First-principles data

According to rev-vdW-DF2, the Mo(111) surface with adsorbed Mo(acac)2 (acac: acetylacetonate) has a shortest molybdenum-molybdenum bond from adsorbate to surface of 2.53 angstrom, a shortest C–Mo bond length between adsorbate and surface of 2.24 angstrom, a shortest O–Mo bond length between adsorbate and surface of 1.95 angstrom, a d_max(C-C) within the adsorbate of 1.52 angstrom, a longest molybdenum-oxygen bond length in the adsorbate of 2.25 angstrom and a longest carbon-oxygen bond length in the adsorbate of 1.40 angstrom.